Calculated properties

lone W atom on free-standing graphene with a V3 trivacancy by rev-vdW-DF2 on r²SCAN+rVV10 geometries (remark: the same calculation in r2SCAN+rVV10 missed its lab check; may not be converged) => energy relative to the free atom (at the transition state for passing through) -9.60 eV, energy relative to an adatom on the pristine sheet (at the transition state for passing through) -8.92 eV